When gaseous Ru(Me-amd)(CO)⁺ (triplet, cation of: carbonyl(N,N'-dimethylacetamidinato)ruthenium) is calculated with ωB97X-D3(BJ), the shortest Ru-N distance (center to ligand) is 1.889 Å, the longest Ru-N distance (center to ligand) is 2.100 Å, the Ru-C distance (center to ligand) is 1.937 Å, the smallest C-Ru-N angle is 101 degrees, the largest C-Ru-N angle is 167 degrees and the N-Ru-N angle is 65 degrees.
When gaseous Ru(Me-amd)2(CO)2 (name: dicarbonylbis(N,N'-dimethylacetamidinato)ruthenium) is calculated with ωB97X-D3(BJ), the shortest Ru-N distance (center to ligand) is 2.086 Å, the longest Ru-N distance (center to ligand) is 2.122 Å, the Ru-C distance (center to ligand) is 1.870 Å, the C-Ru-C angle is 93 degrees, the smallest C-Ru-N angle is 93 degrees and the largest C-Ru-N angle is 166 degrees.